First-principles data

Formula, Symmetry, System, Theory, Remark, Result
amorphous In-Zn oxide (In:Zn = 2:1), -, "O atom (bonded to 4 In; 3.27 Å from the defect) at an O vacancy with one H 3.3 Å away (charge -1; as H on metal; the missing O was bonded to 3 In and 1 Zn; the metals nearest to the vacant site are In at 1.8 Å, In at 1.9 Å, In at 2.0 Å, In at 3.4 Å and In at 3.5 Å)", LAK on r²SCAN geometries, "such values missed their lab check; a learned potential made the glass; metals trap two of the electrons, and in HSE06 such forms are almost never as stable as charge +1", C_Q (e²qQ/h) of ¹⁷O 2.88 MHz
"ZnEt2 adsorbed on hydroxylated tetragonal SrTiO3(001), SrO-ended, with 3.3 OH that bridge two Sr and 3.3 lattice OH per nm²", -, "molecular adsorption, coverage 0.83 nm⁻²", r²SCAN+rVV10, "the real surface's reconstruction is left out; the surface is metastable, as it has a lower form; a bond of the surface opens", net charge of the adsorbed species by Bader partitioning -0.15 e; ΔE_vac on adsorption 0.69 eV
cubic boron nitride (BN), F-43m, "substitutional vanadium impurity at the boron site, charge +1, spin 1/2, about D2d symmetry, nucleus: B with 4 N at 1.55 to 1.56 Å, 5.13 Å from the atom with the most spin, mean of 8 alike", HSE06, in a test radical the isotropic part was over 25% off the all-electron value, A(¹¹B) principal value (smallest in magnitude) 0.09 MHz; principal ¹¹B hyperfine coupling constant with the second-largest absolute value 0.23 MHz; largest-magnitude principal value of the ¹¹B hyperfine tensor 0.66 MHz; core spin-polarisation contribution to the ¹¹B Fermi contact term -0.02 MHz
O vacancy near an interface of the HfO2/SiO2/Si(001) stack, -, "0.9 Å deep in a-HfO2, measured from interface 3, the 2nd SiO2/HfO2 interface, coordinated by 2 Hf and 1 Si", HISS, one site in one model; shallow levels aren't counted; includes a wider rearrangement of the stack; its rebonding leaves an atom further out short of a bond; a lower structure may be missing, equilibrium charge state at E_F = E_VBM of Si 2 e; stable charge q with the Fermi energy at the bottom of the Si conduction band 0.00 e
free-standing (001) slab of polar orthorhombic (Pca21) ZrO2 with 6 cation layers, -, "polar axis along c, 1×2 supercell, positive face with 2 added OH⁻ and negative face with 2 added H⁺, 1 substitutional La on Zr and 1 interstitial H per 53 Å² cell, dopants in the outermost cation plane on the negative side", PBEsol on r²SCAN+rVV10 geometries, not checked against measurements, "E_sol (from H2O and hexagonal La2O3, releasing m-ZrO2) -1.928 eV per La"
CoSi, P213, "interstitial N, under 1 bar of N2, if no compound forms", RPBE on rescaled r²SCAN geometries, not checked against measurements, base-10 logarithm of the solid solubility of nitrogen at 100 °C in atoms per matrix atom -46.6; base-10 logarithm of the solid solubility of nitrogen at 400 °C in atoms per matrix atom -27.9; base-10 logarithm of the solid solubility of nitrogen at 800 °C in atoms per matrix atom -19.1
cubic Ga3AlP4, P-43m, "interstitial silver, alloy with an ordered atomic arrangement", HSE06, -, "d_min(Ag–P), q = +1 2.47 Å; d_min(Ag–P), q = -1 2.32 Å"
tetragonal rutile tin dioxide, -, "substitutional indium impurity at the tin site adjacent to a substitutional gallium impurity at the tin site, charge -1, spin 1/2, about Cs symmetry, nucleus: O with 1 Ga at 2.13 Å, 1 Sn at 2.16 Å and 1 In at 2.28 Å, with the most spin", r²SCAN on HSE06 geometries, -, ¹⁷O quadrupole coupling constant -11.4 MHz; spin density integrated over the atom's Voronoi cell 0.798 electrons
"SiO2(101) (α-cristobalite, single SiOH: 4.9 nm⁻²)", -, "C atom (in a molecule with no bond to the surface; bonded to 3 H and C; one of 3 alike) of intact adsorbed B(OEt)3, adsorbate coverage of 0.61 per nm²", PBEsol ΔSCF on r²SCAN+rVV10 geometries, not checked against measurements, core-level C 1s binding-energy shift (relative to C bonded to 3 H and C in gaseous B(OEt)3) 0.17 eV
zircon-type hafnium silicate, -, "helium hopping between interstitial positions, path: the lowest for long-range travel along one line, charge 0", r2SCAN, not checked against measurements, "lowest principal value of the migration dipole tensor, P_saddle − ⟨P_ground⟩ with the ground state averaged over its orientations (positive when it dilates the lattice) -1.0 eV; middle eigenvalue of ΔP = P_saddle − ⟨P_ground state⟩, with ⟨ ⟩ the average over orientations (positive for lattice expansion) -0.2 eV; largest eigenvalue of ΔP_ij = P_ij(saddle) − ⟨P_ij(ground state)⟩ averaged over orientations (positive for lattice expansion) 2.1 eV"
transition state of the gas-phase ligand exchange SiH(N(CH3)2)3 + Si2H6 → SiH2(N(CH3)2)2 + CH3N(CH3)SiH2SiH3, -, singlet pathway, ωB97X-D3(BJ), -, bond-breaking Si···N distance 1.85 Å; bond order (Mayer) of the Si–N bond undergoing cleavage 0.78; bond-breaking Si···H distance 1.61 Å; bond order (Mayer) of the Si–H bond undergoing cleavage 0.60; r(Si–H) for the bond being formed 1.88 Å; Mayer bond order of the incipient Si···H bond 0.26
an O vacancy in amorphous In-Zn oxide (In:Zn = 1:3), -, mean over samples, HSE06, "a learned potential made the glass; not checked against measurements; the RPA puts such levels lower in energy; some of its traps are shallow in r2SCAN, and may ionise in a larger cell", E_C − ε(+2/0) with each charge state at its lowest-energy site -0.39 eV
pristine palladium (111) substrate, -, "surface Pd atom (bonded to 9 Pd, and to O of the adsorbate; level with the adsorbate-free surface's top heavy atom; one of 3 alike) beside reacted H2O2 (split into 2 × OH (on Pd)), adsorbate coverage of 0.95 per nm²", r²SCAN+rVV10, other products may be lower, min. Pd-Pd bond distance 2.69 Å; maximum Pd–Pd bond length 2.84 Å; Pd–O(ads) bond length 2.07 Å
"La/Cl co-substituted polar orthorhombic Hf0.5Zr0.5O2, La at 6.25% of the cation sublattice and Cl at 3.12% of the anion sublattice", -, "cell and ions relaxed to zero stress, single Hf15Zr15La2O62Cl2 SQS cell", r²SCAN+rVV10, -, effective coordination number of oxygen 3.3; mean bond length around O 2.147 Å; effective coordination number of chlorine 3.3; mean bond length around Cl 2.550 Å
adsorbate-free Ge(100) with buckled Ge-Ge dimers in a p(2×2) arrangement, -, "surface Ge atom (bonded to 3 Ge, and to N of the adsorbate; 0.6 Å below the adsorbate-free surface's top heavy atom; one of 2 alike) beside intact adsorbed Zr(NMe2)4, adsorbate coverage of 0.78 per nm²", HSE06 ΔSCF on r²SCAN+rVV10 geometries, "its lab check passed, but had no case like this; a 3p hole stands in for the 3d one", "Ge 3d5/2 binding energy (referenced to the vacuum level of the adsorbate-free surface, calibrated to one measured line) 34.06 eV; Ge 3d5/2 BE shift from the substrate signal 0.24 eV"
Al2O3/Al0.25Ga0.75N(0001), -, N atom (bonded to 2 Ga at 1.87 to 1.98 Å and 2 Al at 1.92 to 1.94 Å; 3.3 Å from the defect's centre; 4.1 Å into the Al0.25Ga0.75N from the interface at the Ga face (0001) of Al0.25Ga0.75N) at an N vacancy (charge +3; 4.0 Å into the Al0.25Ga0.75N from the interface at the Ga face (0001) of Al0.25Ga0.75N) in a stack, PBEsol ΔSCF on HSE06 geometries, atoms' shifts narrowly missed their lab check; one small model of the interface; the glass has partly ordered, "ΔBE(N 1s) vs. the interior average of defect-free Al0.25Ga0.75N 1.19 eV; initial-state (IS) core-level shift ΔE_IS of N 1s, with the mean binding energy inside the defect-free Al0.25Ga0.75N taken as zero 1.17 eV; total N 1s BE shift minus its initial-state part (ref. mean line inside defect-free Al0.25Ga0.75N) 0.02 eV"
C on S's site in free-standing monolayer MoS2 (2H) under 2% biaxial compression, -, -, r²SCAN+rVV10, "a lower bound, as the guest's own compounds aren't counted; not checked against measurements", E_f(q=0) under Mo-rich conditions with graphite as the C reference 2.51 eV; E_f(q=0) under S-rich conditions with graphite as the C reference 3.88 eV
step Mo(acac)3* → Mo(CH3C(O)CC(CH3)O)(acac)2* + H* on the (110) face of molybdenum precovered by 9.1 O atoms per nm², -, "1.75 nm² cell, acac: acetylacetonate", harmonic transition-state theory on rev-vdW-DF2, "this method missed its lab check on clean surfaces' barriers; the barrier may be too high, as the path starts above the reactants' lowest state; may be too fast, as any rise to the separated fragments isn't counted", "log10 of the forward rate constant in s⁻¹ at 200 °C 4.3; log10 of the forward rate constant in s⁻¹ at 300 °C 5.9; log10 of the forward rate constant in s⁻¹ at 400 °C 7.0; log10 γ (reaction probability per gas-phase collision with the surface, no blocking by the layer, 300 °C) 0.0"
Cu replacing Al at the coincidence heterointerface of NiAl(110) and the Si-terminated (111) face of 3C-SiC, -, "area per solute 1.16 nm², supercell with 10:14 surface cells, rotation angle 10.9°, in-plane strains in SiC of 1.4% and -0.6%", r2SCAN, "this method missed its lab check; an idealized interface, with no sites tried inside the SiC; includes a transfer of charge that parted faces wouldn't have", "change in Griffith work of interfacial separation per solute atom (Rice-Wang, negative if embrittling), solute on the SiC fracture surface 2.11 eV; change in Griffith work of interfacial separation due to the solute, per unit area, solute on the SiC free surface after cleavage 0.29 J m-2"
(10-10)-oriented LaCl3 surface, -, "reaction La* + Cl* + H(Me2amd)(g) → La(Me2amd)* + HCl(g) (Me2amd = N,N'-dimethylacetamidinate) at a top La atom (originally bonded to 8 Cl), surface area of 1.96 nm² per cell", ωB97M-V//r²SCAN+rVV10, not checked against measurements, ΔE of ligand uptake 0.46 eV
4H-silicon carbide, -, "substitutional chromium impurity at the silicon site, 4H crystal, h site of the Si sublattice, uncharged defect, spin 2S = 2", HSE06 (partly with r²SCAN force constants) + T-matrix, "not checked against measurements; leaves out scattering by the defect's spin or reorientation; from a small supercell, whose images affect the defect strongly", "lowest frequency of resonant phonon scattering, identified from phase shifts, sharp or broad 7.1 THz"
gas-phase reaction Ta(N(CH3)2)5 + H2O2 → Ta(N(CH3)2)4(OOH) + HN(CH3)2, -, -, r²SCAN-D4//ωB97X-D3(BJ), the same calculation in ωB97M-V missed its lab check on transition metals' reaction enthalpies, enthalpy change from reactants to products at 298 K -82.2 kJ/mol
an extra Ag atom in amorphous InGaZnO4, -, "charge +1, mean over cells", r²SCAN+rVV10 on r²SCAN geometries, not checked against measurements; a learned potential made the glass, ΔE‡ for 10 Å migration from the lowest-energy site 1.94 eV
"half-monolayer (2×1)-O structure on W(110), with O in threefold-coordinated hollows, after adsorbing Cl at an areal density of 7.1 × 10¹⁴ cm⁻²", -, "removal of one surface atom as W(g), surface area of 1.13 nm² per cell", RPBE//r²SCAN+rVV10, "not checked against measurements; a rebuilt layer, which a real surface needn't reach; an upper bound", "minimum removal energy over the sites sampled, any ligands coming from the surface 8.16 eV"